Simulation summary

## Sn2NbS6 in R-3, neutral interstitial Sn, 36-atom supercell, referenced to the pure elements
rVV10 results
defect formation energy: -0.8 eV